Calculated properties

The reaction O-Sb(OEt)2* + H2O → O-Sb(OH)(OEt)* + EtOH (co-reactant's ligand exchange; following O-H* + Sb(OEt)3 → O-Sb(OEt)2* + EtOH; the grafted Sb is bonded to one O of the surface) on α-cristobalite SiO2(101) with single silanols (one OH per surface Si) at 4.9 per nm² (1.63 nm² supercell) was studied in r2SCAN+rVV10 (remark: not checked against measurements), where its adsorption energy before reaction (negative if bound) equals -0.80 eV, its overall reaction energy, from separated reactants to separated products equals 0.25 eV, its overall reaction energy at the best site found, separated reactants to separated products equals 0.10 eV, its reaction energy excluding product desorption (separated reactants to adsorbed products) equals 0.07 eV and its E_des of the gaseous product equals 0.18 eV.
Within r2SCAN+rVV10, the etch step (*Si)SiF3 + HCl(g) → *SiH + SiClF3(g) (HCl breaking the last Si-Si back bond; once the site has reacted with 2 HF) on hydrogen-terminated silicon (110) with one Si-H bond per top-layer atom (cell area 1.25 nm²) (remark: not checked against measurements) is found to have a reactant adsorption energy (negative if bound) of -0.17 eV.
Within r2SCAN+rVV10, the etch step (*Ge)Si(OH)3 + HCl(g) → *GeH + SiCl(OH)3(g) (HCl breaking the last Si-Ge back bond) on hydrogen-terminated germanium (111) with one Ge-H bond per top-layer atom (cell area 1.25 nm²) (remark: not checked against measurements) is found to have a reactant adsorption energy (negative if bound) of -0.39 eV, an energy of the separated products relative to the separated reactants of -0.62 eV, a final-state energy relative to the separated reactants (products still adsorbed) of -0.91 eV and a desorption energy of the gas-phase product of 0.28 eV.
The reaction O-H* + [Cu(iPr-amd)]2 → O-Cu2(iPr-amd)* + HiPr-amd (first ligand exchange; iPr-amd = N,N'-diisopropylacetamidinato) on hydroxylated α-Al2O3(0001), with 15.3 bridging OH per nm² (1.37 nm² cell) was studied in r2SCAN+rVV10 (remark: not checked against measurements), where its adsorption energy before reaction (negative if bound) equals -1.67 eV, its overall reaction energy, from separated reactants to separated products equals 0.02 eV, its overall reaction energy at the best site found, separated reactants to separated products equals -0.06 eV, its reaction energy excluding product desorption (separated reactants to adsorbed products) equals -0.48 eV and its E_des of the gaseous product equals 0.50 eV.
The reaction N-H* + B(OiPr)3 → N-B(OiPr)2* + iPrOH (first ligand exchange) on β-Si3N4(0001) with 6.0 NH2 and 6.0 NH per nm² (1.50 nm² cell) was studied in HSE06-D3(BJ)//r2SCAN+rVV10 (remark: not checked against measurements), where its reactant adsorption energy (negative if bound) equals -0.82 eV, its energy of the separated products relative to the separated reactants equals -0.16 eV, its energy change on going from infinitely separated reactants to surface-bound products, before any desorb equals -0.59 eV and its desorption energy E_des of the gaseous product equals 0.43 eV.
Within HSE06-D3(BJ)//r2SCAN+rVV10, the reaction O-H* + SnCl4 → O-SnCl3* + HCl (first ligand exchange) on hydroxylated monoclinic HfO2(-111), with 2.3 terminal OH and 2.3 bridging OH per nm² (1.31 nm² cell) (remark: not checked against measurements) is found to have a reactant adsorption energy (negative if bound) of -2.17 eV, an energy of the separated products relative to the separated reactants of -0.96 eV, a reaction energy ΔE at the best site sampled, with reactants and products at infinite separation of -1.10 eV, an energy change on going from infinitely separated reactants to surface-bound products, before any desorb of -1.62 eV and a desorption energy E_des of the gaseous product of 0.66 eV.
Within ωB97M-V//r2SCAN+rVV10, the reaction H2S(g) → SH* + H* (dissociative adsorption; SH goes to the Ga atom and H to the As atom) at two bonded surface atoms (bare Ga and bare As) on clean GaAs (111)A substrate with the (2×2) surface structure (1.66 nm² supercell) (remark: not checked against measurements) is found to have an adsorption energy before reaction (negative if bound) of -0.42 eV and an energy of the product relative to the separated reactants of -0.64 eV.